Task: estimate the MS0 result for the (11-20) surface plane of nickel trifluoride (NiF3) in R-3 (thickness t = 4.8 Å).
Answer: ionization potential 9.35 eV

Task: estimate the HSE06 result for the (11-20) surface plane of magnesium indium vanadium chloride (MgInVCl6) in P312 (thickness t = 12.6 Å).
Answer: ionization potential 7.08 eV

Task: estimate the rVV10 result for a two-dimensional (2D) nanosheet of ordered Sn0.6Ge0.4S0.4Se1.6 in Cm (N = 2 layers) (remark: doubtful).
Answer: ionization potential 6.08 eV

Task: estimate the HSE03 result for a sheet of HfS2Cl2.
Answer: ionization potential 6.64 eV

Task: estimate the r²SCAN result for the (101) surface plane of ordered PbS0.5Se0.5 in P4/nmm (thickness t = 12.3 Å).
Answer: ionization potential 4.72 eV

Task: estimate the PBEsol result for a sheet of VSe2.
Answer: ionization potential 5.54 eV

Q: What does r²SCAN give for the (10-10) surface plane of gold aluminum sulfide (AuAlS2) in R-3m (thickness t = 10.2 Å)?
A: The ionization potential is 5.85 eV.

Q: What does PBEsol give for a two-dimensional (2D) nanosheet of Hf2PtS3Se3?
A: The ionization potential is 5.54 eV.

Q: What does PBEsol give for the (11-20) surface plane of ordered Mg0.5Cd0.25Hg0.25Te in P3m1 (thickness t = 4.6 Å)?
A: The ionization potential is 5.58 eV.

Task: estimate the r2SCAN+D3(BJ) result for the (010) surface plane of francium zinc telluride (Fr2Zn2Te3) in C2/m (thickness t = 6.7 Å) (remark: doubtful: the cell's symmetry or starting geometry may have kept it from a lower structure).
Answer: ionization potential 4.06 eV

Q: What does PBEsol give for the (100) surface plane of rubidium tin trichloride (RbSnCl3) in P2_1/m (thickness t = 5.5 Å)?
A: The ionization potential is 6.48 eV.

Task: estimate the r2SCAN+D4 result for the (100) surface plane of calcium beryllium nitride (CaBe2N2) in I4/mcm (thickness t = 5.5 Å).
Answer: ionization potential 4.82 eV

Q: What does PBEsol give for the (100) surface of stannite Cu2HgSiTe4 in I-42m (15.2 Å film)?
A: The ionization potential is 4.76 eV.

Task: estimate the PBEsol result for the (100) surface plane of indium gallium aluminum nitride (InGa3Al2N6) in C2 (thickness t = 14.4 Å).
Answer: ionization potential 5.79 eV

Task: estimate the HSE06 result for a two-dimensional (2D) nanosheet of germanium monotelluride (GeTe) (remark: doubtful).
Answer: ionization potential 5.79 eV

Q: What does HSE06 give for the (010) surface plane of BrF2HgRb in P2_1/m (thickness t = 7.3 Å)?
A: The ionization potential is 7.26 eV.

Q: What does MGGAC give for the (11-20) surface of Cd4HgSe5 in R3m (8.6 Å film)?
A: The ionization potential is 6.27 eV.

Q: What does HISS give for a S-for-I substitution in a sheet of cadmium(II) iodide (CdI2) (1 out of 24) (remark: doubtful)?
A: The ionization potential is 7.37 eV.

Task: estimate the r²SCAN result for the (001) surface plane of europium diiodide (EuI2) in Pnma (thickness t = 8.2 Å).
Answer: ionization potential 4.07 eV

Q: What does rev-vdW-DF2 give for a (001) film of HfSnO4 (about 10 Å thick (on the ordered crystal's own axes), with S for the outermost O)?
A: The ionization potential is 6.95 eV.

Q: What does r²SCAN give for the (100) surface plane of ordered Cd0.4Zn0.6S0.4Se0.6 in Imm2 (thickness t = 6.0 Å)?
A: The ionization potential is 5.80 eV.

Q: What does PBEsol give for the (11-20) surface of InAlSb2 in R3m (4.5 Å film)?
A: The ionization potential is 5.00 eV.

Task: estimate the MS0 result for the (11-20) surface plane of BGaNP in P3m1 (thickness t = 7.9 Å).
Answer: ionization potential 5.45 eV

Task: estimate the rev-vdW-DF2 result for the (010) surface plane of CdCu2Se3SiTe in Cm (thickness t = 4.1 Å).
Answer: ionization potential 5.51 eV